DFT results

## rhombohedral Fe₂Co₂Al₇ [No. 166]
r2SCAN results
formation energy from the elements: -0.1 eV atom⁻¹

## rhombohedral MgSnF₆ [No. 148]
r2SCAN+rVV10 results
formation energy from the elements: -3.2 eV atom⁻¹

## triclinic V₂OF₅ [No. 1]
HSE06 results
formation energy from the elements: -3.2 eV atom⁻¹

## monoclinic PdSe₂ [No. 15]
r2SCAN results
formation energy from the elements: -0.3 eV atom⁻¹

## Sr3Al2N4 [Pnna]
r2SCAN results
formation energy from the elements: -1.2 eV atom⁻¹

## monoclinic RbTl₂GeS₃ [No. 12]
r2SCAN+rVV10 results
formation energy from the elements: -0.7 eV atom⁻¹

## covellite CuS
r2SCAN+rVV10 results
formation energy from the elements: -0.3 eV atom⁻¹
measured: formation enthalpy = -53.1 kJ/mol (covellite, 298.15 K)

## trigonal Ge₂As₂Se₅ [No. 164]
vdW-DF-cx results
formation energy from the elements: -0.2 eV atom⁻¹